Computed values

With AM05, we obtain for YPt3B2 [P6/mmm] (on the lattice of YRu3B2) a calculated band-gap energy of 0.0 eV.
Calculations on Mn2SiSe4 [I-42m] with PBEsol yield a calculated band-gap energy of 1.2 eV.
Calculations on MnLi2SiTe4 [I-42m] with PBEsol+DMFT yield a calculated band-gap energy of 1.7 eV.
With GW (G0W0@r2SCAN), we obtain for Bi2S2Se [R3m] a calculated band-gap energy of 0.9 eV.
With HSE06, we obtain for Y2ScIrGa3Sn2 [Amm2] a calculated band-gap energy of 0.0 eV.
With HSE06+D3, we obtain for C16H11BrO [P1] a calculated band-gap energy of 3.2 eV.
With HSE06, we obtain for Au3InSb2 [Cmcm] (uniaxial [100] strain of +1%) a calculated band-gap energy of 0.0 eV.
Calculations on Ag9Zn2 [C2/m] with HSE06 yield a calculated band-gap energy of 0.0 eV.
With DD-r2SCANH, we obtain for Cs2YScSe4 [P-3m1] a calculated band-gap energy of 2.9 eV.
With r2SCAN+SOC, we obtain for MoN [P63/mmc] (+1.5% [0001]/[11-20] shear strain) a calculated band-gap energy of 0.0 eV. In experiments on unstrained MoN (hexagonal, ordered, P63mc), the band gap is 0 eV (a metal, no gap).
Calculations on Pt6Mn5Ru [C2/m] with PBEsol+DMFT (remark: not the ground state) yield a calculated band-gap energy of 0.0 eV.
Calculations on CaNiF6 [R-3] with SCAN+rVV10 yield a calculated band-gap energy of 2.5 eV.